Crystal, System, Theory, Remark, Result
non-crystalline HfO2 with 6.7 surface OH groups per square nanometer, "reaction O-H* + HfCp(OMe)3 → O-Hf(C5H5)(OMe)2* + MeOH (HfCp(OMe)3 = (cyclopentadienyl)trimethoxohafnium) at a full inhibitor layer of butanethiol (bound by BuSH + OH* → C4H9S* + H2O; 3.3 per nm²), cell footprint 1.19 nm²", rev-vdW-DF2//r²SCAN+rVV10, "not checked against measurements; a surface atom is drawn up, over an unknown barrier; an unconfirmed saddle; one patch of a glass that a learned potential made", "apparent barrier (transition state vs. separated reactants) 0.40 eV; activation barrier relative to the adsorbed state 1.04 eV; inhibitor-induced shift in transition-state energy (inhibited minus uninhibited surface, each at its best site) 1.90 eV"
non-crystalline SiO2 with 4.1 surface OH groups per square nanometer, "reaction [C4H12NSi]* + RuCpEt(CO)2 → [C4H12NSi]Ru(C5H5)Et(CO)* + CO (RuCpEt(CO)2 = dicarbonyl(cyclopentadienyl)(ethyl)ruthenium) at a full inhibitor layer of bis(dimethylamino)dimethylsilane (bound by SiMe2(NMe2)2 + H* → SiC4H12N* + C2H7N; 2.1 per nm²), cell footprint 1.45 nm²", HSE06-D3(BJ)//r²SCAN+rVV10, "not checked against measurements; from a constrained structure, not a true saddle; one patch of a glass that a learned potential made; the slab has a lower form", apparent barrier (transition state vs. separated reactants) 1.94 eV; activation barrier relative to the adsorbed state 2.74 eV
bare Ru(0001), "reaction [C6H6N]* + Hf(MeCp)2Me2 → Me* + [C6H6N]Hf(MeCp)2Me* (Hf(MeCp)2Me2 = dimethylbis(methylcyclopentadienyl)hafnium) at a full inhibitor layer of aniline (bound by aniline → C6H6N* + ½ H2; 1.9 per nm²), 1.57 nm² cell", rev-vdW-DF2//r²SCAN+rVV10, not checked against measurements; an unconfirmed saddle, apparent barrier (transition state vs. separated reactants) -0.37 eV; activation barrier relative to the adsorbed state 0.46 eV
bare TiN(100), "reaction Ru(EtCp)2 → C14H17Ru* + H* (by C-H scission, on the surface's metal atoms; Ru(EtCp)2 = bis(ethylcyclopentadienyl)ruthenium) at a full inhibitor layer of octylphosphonic acid (bound by OctPO3H2 → PC8H18O3* + ½ H2; 5.0 per nm²), 1.78 nm² cell", optB88-vdW//r²SCAN+rVV10, "not checked against measurements; from a constrained structure, not a true saddle", "apparent barrier (transition state vs. separated reactants) 2.76 eV; inhibitor-induced shift in transition-state energy (inhibited minus uninhibited surface, each at its best site) 2.55 eV"
bare Co(0001) surface, "reaction C4H10O3P* + H2 → BuPO3H2 + H* at a full inhibitor layer of butylphosphonic acid (bound by BuPO3H2 → PC4H10O3* + ½ H2; 5.4 per nm²), cell footprint 1.47 nm²", r²SCAN+rVV10, this method missed its lab check on layers' densities and losses, "apparent barrier (transition state vs. separated reactants) 0.86 eV; highest barrier measured from an on-path minimum 0.83 eV; reaction energy with the products still adsorbed, referenced to the separated reactants 0.19 eV; E(separated products) − E(separated reactants) 1.44 eV; ΔE_des (gaseous product) 1.24 eV"
bare W(110), "reaction HfCl4 → HfCl3* + Cl* at a full inhibitor layer of octylphosphonic acid (bound by OctPO3H2 → PC8H18O3* + ½ H2; 5.4 per nm²), 1.48 nm² cell", r²SCAN+rVV10, "not checked against measurements; a higher saddle may lie on the way; from a constrained structure, not a true saddle; includes a rearrangement of the surface; the inhibitors move aside, over an unknown barrier", "apparent barrier (transition state vs. separated reactants) 1.72 eV; activation barrier relative to the adsorbed state 2.19 eV; inhibitor-induced shift in transition-state energy (inhibited minus uninhibited surface, each at its best site) 4.74 eV"
bare Mo(110), "reaction MoO2Cl2 → MoO2Cl* + Cl* at a full inhibitor layer of benzenethiol (bound by PhSH → C6H5S* + ½ H2; 2.0 per nm²), 1.54 nm² cell", optB88-vdW//r²SCAN+rVV10, "not checked against measurements; the inhibitors move aside, over an unknown barrier", "apparent barrier (transition state vs. separated reactants) -1.63 eV; activation barrier relative to the adsorbed state 0.42 eV; reaction energy with the products still adsorbed, referenced to the separated reactants -2.81 eV"
bare Cu(111) surface, "reaction Ru(tmm)(CO)3 → Ru(tmm)(CO)2* + CO* (Ru(tmm)(CO)3 = tricarbonyl(trimethylenemethane)ruthenium) at a full inhibitor layer of imidazole (bound by imidazole → C3H3N2* + ½ H2; 6.1 per nm²), cell footprint 1.48 nm²", r²SCAN+rVV10, "not checked against measurements; a higher saddle may lie on the way; a surface atom is drawn up, over an unknown barrier; from a constrained structure, not a true saddle", "apparent barrier (transition state vs. separated reactants) 2.36 eV; activation barrier relative to the adsorbed state 2.81 eV; inhibitor-induced shift in transition-state energy (inhibited minus uninhibited surface, each at its best site) 2.98 eV"
a-Si3N4 with 4.3 NH2/nm² and 4.3 NH/nm², "reaction [C9H21NO3Si]H* + Ru(EtCp)2 → [C9H21NO3Si]Ru(EtCp)* + EtCpH (Ru(EtCp)2 = bis(ethylcyclopentadienyl)ruthenium) at a full inhibitor layer of (3-aminopropyl)triethoxysilane (bound by APTES → SiC9H22NO3* + H*; 1.7 per nm²), less one molecule per cell,, cell footprint 1.16 nm²", rev-vdW-DF2//r²SCAN+rVV10, not checked against measurements; its edge-sharing tetrahedra may be unusually reactive; one patch of a glass that a learned potential made; the slab has a lower form, "apparent barrier (transition state vs. separated reactants) 2.17 eV; activation barrier relative to the adsorbed state 3.24 eV; reaction energy with the products still adsorbed, referenced to the separated reactants 1.80 eV; E(separated products) − E(separated reactants) 2.44 eV"